Calculated properties

According to r²SCAN+rVV10, a free-standing (111) film of 3 cation layers cut from polar orthorhombic (Pca21) Hf0.5Zr0.5O2 (polar axis c, Hf and Zr in alternate planes, 1×2 cell, with 1 × (O²⁻ added on the positive face and O²⁻ taken off on the negative face) per 91 Å² cell) (remark: not checked against measurements) has a spacing between cation layers 1 and 2 (counted from the polarization's positive face) of 3.009 Å and a spacing between cation layers 2 and 3 (counted from the polarization's positive face) of 2.938 Å.
At the r²SCAN+rVV10 level, a slab model of the monoclinic HfO2 (001) surface (P21/c, free-standing, 2 cation layers) (O → 2 F substitution, 2 per 26 Å² on each side) (remark: not checked against measurements) shows a spacing between cation layers 1 and 2 (counted from the surface, mean of both faces) of 2.637 Å.